Task: estimate the PBE result for Zr2CN [P4/mmm] (-1.5% [001] uniaxial strain).
Answer: lowest zone-center optical phonon frequency (negative if imaginary) 215.5 1/cm

Task: estimate the PBEsol result for marshite (CuI).
Answer: lattice parameter a 5.944 Å, mass per unit volume 6.024 g/cm3 and mean nearest-neighbour (NN) spacing 2.574 Å
In the lab, CuI (F-43m) shows a = 6.05 Å (zincblende, 298 K) and a density of 5.71 g/cm³ (marshite, sphalerite type, 299 K, X-ray diffraction).

Task: estimate the LAK result for MnPd [P4/mmm] (remark: doubtful: it relaxed to a cell whose proportions differ from the given one's by over 8%).
Answer: E_form -0.46 eV atom⁻¹

Task: estimate the PBEsol result for a sheet of BN (-1.5% biaxial strain in its plane).
Answer: ionization potential (IP) 5.83 eV

Q: What does MACE-MPA-0 (machine-learned potential) give for Ru2CoNi2Si10 [R3m]?
A: The volume per atom is 14.0 Å3/atom.

Task: estimate the PET-MAD-S 1.6 (machine-learned potential) result for Cs2ScInBr6 [Fm-3m].
Answer: E_form -1.92 eV atom⁻¹

Q: What does PBEsol give for Mg2GeO2S2 [Cm] (+1.2% biaxial strain parallel to (001))?
A: The CBM effective mass is 0.28 m_0.

Task: estimate the PBEsol result for a sheet of InSbTe3 (-2% biaxial strain in its plane).
Answer: mean nearest-neighbour (NN) spacing 2.942 Å, thickness d from the bottommost to the topmost atom 7.220 Å, shortest bond length from Sb to its first coordination sphere 2.962 Å and largest Sb–ligand distance in the first coordination shell 3.120 Å

Task: estimate the PBEsol result for InScAl2N4 [Cm].
Answer: theoretical band-gap energy 2.04 eV

Task: estimate the r2SCAN+D3(BJ) result for ZnTeCl [P21/m].
Answer: mass per unit volume 4.715 g/cm3, mean nearest-neighbour (NN) spacing 2.365 Å, lattice parameter a 4.243 Å, lattice parameter b 5.686 Å, lattice parameter c 6.669 Å and β (conventional cell) 90.00 °

Task: estimate the MACE-MPA-0 (machine-learned potential) result for TaNbCN [R3m].
Answer: volume per atom 11.2 Å3/atom

Q: What does PBE give for Ga2AlSb3 [P3m1] (remark: doubtful: the gap is so narrow that the bands may be crossed or inverted)?
A: The theoretical smallest direct gap is 0.059 eV.